DFT results

| Compound | Symmetry | Theory | Result |
|---|---|---|---|
| La4CoIn3 | P4/mmm | r2SCAN | electrons per atom (filled shells, In 5s) 1.2; band centre from the Fermi level (filled shells, In 5s) -5.30 eV; electrons per atom (filled shells, In 5p) 2.0; band centre from the Fermi level (filled shells, In 5p) -1.43 eV |
| V4GeC2S | P-6m2 | r2SCAN | electrons per atom (filled shells, C 2p) 3.3; band centre from the Fermi level (filled shells, C 2p) -4.73 eV; electrons per atom (filled shells, S 3p) 4.5; band centre from the Fermi level (filled shells, S 3p) -5.92 eV |
| CuInGa5 | P4/mmm | r2SCAN | electrons per atom (filled shells, Cu 3d) 9.7; band centre from the Fermi level (filled shells, Cu 3d) -3.92 eV; electrons per atom (filled shells, In 5s) 1.1; band centre from the Fermi level (filled shells, In 5s) -4.67 eV; electrons per atom (filled shells, In 5p) 1.7; band centre from the Fermi level (filled shells, In 5p) -4.66 eV |
| Eu3AuO6 | P-1 | r2SCAN | electrons per atom (filled shells, Eu 5d) 1.2; band centre from the valence band top (filled shells, Eu 5d) -3.12 eV; electrons per atom (filled shells, Eu 4f) 6.2; band centre from the valence band top (filled shells, Eu 4f) -1.23 eV; electrons per atom (filled shells, Au 5d) 8.7; band centre from the valence band top (filled shells, Au 5d) -4.55 eV |
| Y2NiIr3 | R-3m | r2SCAN | electrons per atom (filled shells, Y 4d) 2.2; band centre from the Fermi level (filled shells, Y 4d) -2.97 eV; electrons per atom (filled shells, Ni 3d) 8.8; band centre from the Fermi level (filled shells, Ni 3d) -2.01 eV; electrons per atom (filled shells, Ir 5d) 8.0; band centre from the Fermi level (filled shells, Ir 5d) -3.05 eV |
| La6ScAg5 | Cmmm | r2SCAN | electrons per atom (filled shells, Ag 4d) 9.7; band centre from the Fermi level (filled shells, Ag 4d) -5.01 eV |
| Sr2ScPaO6 | P21/c | r2SCAN | electrons per atom (filled shells, Sc 3d) 1.2; band centre from the valence band top (filled shells, Sc 3d) -2.18 eV; electrons per atom (filled shells, Pa 6d) 1.7; band centre from the valence band top (filled shells, Pa 6d) -2.68 eV; electrons per atom (filled shells, Pa 5f) 1.5; band centre from the valence band top (filled shells, Pa 5f) -1.44 eV |
| 1:2 ordered perovskite Ba3CoNb2O9 | - | r²SCAN+U | electrons per atom (filled shells, Ba 5p) 5.9; band centre from the valence band top (filled shells, Ba 5p) -10.84 eV; electrons per atom (filled shells, Co 3d) 7.2; band centre from the valence band top (filled shells, Co 3d) -2.48 eV; electrons per atom (filled shells, Nb 4d) 2.6; band centre from the valence band top (filled shells, Nb 4d) -3.83 eV |
| Ca2Pd3Si2 | C2/m | r2SCAN | electrons per atom (filled shells, Pd 4d) 9.4; band centre from the Fermi level (filled shells, Pd 4d) -3.54 eV; electrons per atom (filled shells, Si 3p) 3.2; band centre from the Fermi level (filled shells, Si 3p) -3.11 eV |
| C8H14Cu2N6O5 | C2/c | r²SCAN+rVV10 | electrons per atom (filled shells, Cu 3d) 9.3; band centre from the valence band top (filled shells, Cu 3d) -2.24 eV; electrons per atom (filled shells, C 2p) 2.3; band centre from the valence band top (filled shells, C 2p) -5.77 eV; electrons per atom (filled shells, O 2p) 4.7; band centre from the valence band top (filled shells, O 2p) -4.53 eV |
| Ba6GaBr5 | C2/m | r²SCAN+rVV10 | electrons per atom (filled shells, Ba 5p) 5.9; band centre from the Fermi level (filled shells, Ba 5p) -14.90 eV; electrons per atom (filled shells, Ga 4s) 1.6; band centre from the Fermi level (filled shells, Ga 4s) -5.13 eV; electrons per atom (filled shells, Ga 4p) 3.9; band centre from the Fermi level (filled shells, Ga 4p) -0.66 eV |
| Ba2AuAl3 | Fmmm | r2SCAN | electrons per atom (filled shells, Ba 5p) 6.0; band centre from the Fermi level (filled shells, Ba 5p) -13.76 eV; electrons per atom (filled shells, Au 5d) 9.7; band centre from the Fermi level (filled shells, Au 5d) -4.78 eV; electrons per atom (filled shells, Al 3p) 2.6; band centre from the Fermi level (filled shells, Al 3p) -1.84 eV |
| Y4MgIr | F-43m | r2SCAN | electrons per atom (filled shells, Y 4d) 2.1; band centre from the Fermi level (filled shells, Y 4d) -1.48 eV; electrons per atom (filled shells, Ir 5d) 8.1; band centre from the Fermi level (filled shells, Ir 5d) -2.78 eV |
| AlVF6 | R-3 | r²SCAN+U | electrons per atom (filled shells, Al 3p) 0.5; band centre from the valence band top (filled shells, Al 3p) -6.26 eV; electrons per atom (filled shells, V 3d) 2.9; band centre from the valence band top (filled shells, V 3d) -2.25 eV; electrons per atom (filled shells, F 2p) 5.6; band centre from the valence band top (filled shells, F 2p) -4.78 eV |
| Sc3Ru3GeSi2 | P-62m | r2SCAN | electrons per atom (filled shells, Ge 4p) 2.8; band centre from the Fermi level (filled shells, Ge 4p) -4.13 eV; electrons per atom (filled shells, Si 3p) 3.1; band centre from the Fermi level (filled shells, Si 3p) -2.99 eV |
| TiCoPdSn | F-43m | r2SCAN | electrons per atom (filled shells, Ti 3d) 2.9; band centre from the Fermi level (filled shells, Ti 3d) -2.45 eV; electrons per atom (filled shells, Co 3d) 7.8; band centre from the Fermi level (filled shells, Co 3d) -2.81 eV; electrons per atom (filled shells, Pd 4d) 9.3; band centre from the Fermi level (filled shells, Pd 4d) -4.37 eV |
| TmNiSn | Pnma | r2SCAN | electrons per atom (filled shells, Tm 5d) 2.2; band centre from the Fermi level (filled shells, Tm 5d) -2.50 eV; electrons per atom (filled shells, Ni 3d) 8.9; band centre from the Fermi level (filled shells, Ni 3d) -1.78 eV; electrons per atom (filled shells, Sn 5s) 1.3; band centre from the Fermi level (filled shells, Sn 5s) -8.00 eV |
| K2CdCrCl6 | P21/c | r²SCAN+U+rVV10 | electrons per atom (filled shells, Cl 3p) 5.7; band centre from the valence band top (filled shells, Cl 3p) -3.61 eV |
| AcOI | P4/nmm | r²SCAN+rVV10 | electrons per atom (filled shells, I 5p) 5.2; band centre from the valence band top (filled shells, I 5p) -1.17 eV |
| Pr5B2C5 | P4/ncc | r2SCAN | electrons per atom (filled shells, Pr 5d) 1.9; electrons per atom (filled shells, B 2p) 2.3; electrons per atom (filled shells, C 2p) 3.3; band centre from the Fermi level (filled shells, C 2p) -2.65 eV |
| MgGa4Sn | P-1 | r2SCAN | electrons per atom (filled shells, Sn 5p) 2.3; band centre from the Fermi level (filled shells, Sn 5p) -3.21 eV |
| C4H3N3O4Zn | Pca2_1 | r²SCAN+rVV10 | electrons per atom (filled shells, Zn 3d) 9.9; band centre from the valence band top (filled shells, Zn 3d) -4.37 eV; electrons per atom (filled shells, C 2p) 2.3; band centre from the valence band top (filled shells, C 2p) -4.89 eV; electrons per atom (filled shells, O 2p) 4.6; band centre from the valence band top (filled shells, O 2p) -3.36 eV |
| Sc2GaAl | Pmma | r2SCAN | electrons per atom (filled shells, Al 3p) 2.3; band centre from the Fermi level (filled shells, Al 3p) -2.83 eV |
| Ba3CdNb2O9 | P-3m1 | r2SCAN | electrons per atom (filled shells, O 2p) 5.1; band centre from the valence band top (filled shells, O 2p) -1.79 eV |
| C5HN7 | P2_1/c | r²SCAN+rVV10 | electrons per atom (filled shells, C 2p) 2.1; band centre from the valence band top (filled shells, C 2p) -5.17 eV; electrons per atom (filled shells, H 1s) 0.5; band centre from the valence band top (filled shells, H 1s) -8.97 eV; electrons per atom (filled shells, N 2p) 3.2; band centre from the valence band top (filled shells, N 2p) -4.54 eV |
| LaNiGa2Al4 | P4/mmm | r2SCAN | electrons per atom (filled shells, La 5d) 2.2; band centre from the Fermi level (filled shells, La 5d) -2.71 eV; electrons per atom (filled shells, La 4f) 0.2; band centre from the Fermi level (filled shells, La 4f) -1.56 eV; electrons per atom (filled shells, Ni 3d) 8.9; band centre from the Fermi level (filled shells, Ni 3d) -2.55 eV |
| Ge2ON2 | Cmc2_1 | r2SCAN | electrons per atom (filled shells, Ge 4s) 0.7; band centre from the valence band top (filled shells, Ge 4s) -9.48 eV; electrons per atom (filled shells, Ge 4p) 1.1; band centre from the valence band top (filled shells, Ge 4p) -4.40 eV; electrons per atom (filled shells, O 2p) 5.0; band centre from the valence band top (filled shells, O 2p) -2.79 eV |
| Li2RhPtCd2In2 | P-4m2 | r2SCAN | electrons per atom (filled shells, Rh 4d) 8.7; band centre from the Fermi level (filled shells, Rh 4d) -2.06 eV; electrons per atom (filled shells, Pt 5d) 9.2; band centre from the Fermi level (filled shells, Pt 5d) -3.24 eV; electrons per atom (filled shells, Cd 4d) 10; band centre from the Fermi level (filled shells, Cd 4d) -9.12 eV |
| Ba2PrInSe5 | Cmc2_1 | r²SCAN+rVV10 | electrons per atom (filled shells, Ba 5p) 6.0; band centre from the valence band top (filled shells, Ba 5p) -12.16 eV; electrons per atom (filled shells, Pr 5d) 1.9; electrons per atom (filled shells, In 5s) 1.0; band centre from the valence band top (filled shells, In 5s) -5.78 eV; electrons per atom (filled shells, In 5p) 1.6 |
| YNiPb | Pnma | r2SCAN | electrons per atom (filled shells, Pb 6p) 3.1; band centre from the Fermi level (filled shells, Pb 6p) -2.65 eV |
| K3B6O10Cl | R3m | r2SCAN | electrons per atom (filled shells, Cl 3p) 5.8; band centre from the valence band top (filled shells, Cl 3p) -0.15 eV |
| Sb4PTe7 | P-3m1 | r²SCAN+rVV10 | electrons per atom (filled shells, Sb 5s) 1.9; band centre from the Fermi level (filled shells, Sb 5s) -9.54 eV; electrons per atom (filled shells, Sb 5p) 2.8; band centre from the Fermi level (filled shells, Sb 5p) -4.41 eV; electrons per atom (filled shells, P 3p) 3.2; band centre from the Fermi level (filled shells, P 3p) -4.18 eV |